DFT results

crystal & symmetry & theory & remark & E$_{f}$ [eV atom⁻¹] \\
\hline
C$_{6}$H$_{12}$Te$_{2}$ & P-1 & r2SCAN+D3(BJ) & - & -0.04 \\
B2 CaCd & - & PET-MAD-S 1.6 (machine-learned potential) & - & -0.37 \\
lithium ruthenate & Immm & LAK & doubtful: it includes the strain energy of another functional's geometry & -1.81 \\
Ge$_{2}$Si$_{3}$Ti$_{5}$ & P2/m & PBEsol & - & -0.56 \\
C$_{6}$H$_{3}$F$_{3}$ & C2/c & LDA & doubtful: it includes the strain energy of another functional's geometry & -0.44 \\
Mg2HfAu2Ga2 & R-3m & PET-MAD-S 1.6 (machine-learned potential) & - & -0.46 \\
Au$_{2}$GaSb$_{2}$ & Cmc2$_{1}$ & r2SCAN & - & -0.04 \\
AlHf$_{2}$Zn & P4/mmm & HSE06 & doubtful: it includes the strain energy of another functional's geometry & -0.24 \\
K2MoOCl5 & I4mm & r2SCAN & - & -1.80 \\
C$_{3}$HfTa$_{2}$V & Cm & LDA & doubtful: it includes the strain energy of another functional's geometry & -0.70 \\
AgRhSnTi & F-43m & MACE-MPA-0 (machine-learned potential) & - & -0.32 \\
Mo$_{2}$S$_{3}$Se$_{3}$Sn & P3m1 & HSE06 & doubtful: it includes the strain energy of another functional's geometry & -0.37 \\
Ti4WIn3 & P4/mmm & PBEsol & - & -0.19 \\
Al$_{3}$N$_{2}$Sc$_{9}$ & P-3m1 & LDA & doubtful: it includes the strain energy of another functional's geometry & -0.96 \\
Ru4CuNi & P3m1 & r2SCAN & - & 0.16 \\
Co$_{2}$Ni$_{5}$Rh$_{4}$ & P-1 & PBEsol & - & 0.05 \\
Ge$_{2}$N$_{2}$SSc$_{8}$Se$_{3}$ & C2/m & BEEF-vdW & - & -1.36 \\
AgIrNiRh & Cmm2 & LDA & doubtful: it includes the strain energy of another functional's geometry & 0.32 \\
AsSb$_{2}$Se$_{4}$ & R-3m & rVV10 & - & -0.13 \\
Ag$_{4}$Pt$_{5}$Rh & P4/mmm & HSE06 & - & 0.01 \\
CdHgO$_{2}$ & I-42d & PBEsol & - & -0.60 \\
MnMoO$_{6}$Sc$_{2}$ & R3 & BEEF-vdW & doubtful: it includes the strain energy of another functional's geometry & -2.59 \\
Al$_{2}$Ge$_{8}$H$_{26}$N$_{4}$ & P-1 & LDA & doubtful: it includes the strain energy of another functional's geometry & -0.11 \\
S$_{4}$Se$_{6}$Sn$_{5}$ & P3m1 & vdW-DF-cx & doubtful: it includes the strain energy of another functional's geometry & -0.45 \\